Within r2SCAN meta-GGA, substitutional lithium on the tin site in 2H-SnS$_2$ (space group P$\bar{3}$m1, trigonal) (x_Li = 11.1%) (remark: doubtful: the moment doesn't fit the electron count, so bands are partly filled on this k-mesh) is found to have a calculated widest DOS gap near the Fermi level E$_F$ of 0.985 eV and a calculated occupied-unoccupied gap of 0.000 eV. Experiment gives undoped SnS2 (P-3m1) a band gap of 2.2 eV (298 K, direct).
La$_6$Sb$_5$Se (space group C2/m, monoclinic) was studied in DFT (PBEsol) (remark: doubtful), where its electronic density of states near the Fermi level (within about 0.4 eV) equals 0.261 states/eV per atom.
Within DFT (PBEsol), α-V$_2$O$_5$(100) surface (space group Pmmn, orthorhombic) (slab thickness = 8.8 Å) is found to have an ionization potential (IP) of 7.21 eV.
Within TM, CoCuAl intermetallic (space group P2$_1$/m, monoclinic) (remark: doubtful: it includes the strain energy of another functional's geometry) is found to have a heat of formation of -0.14 eV per atom.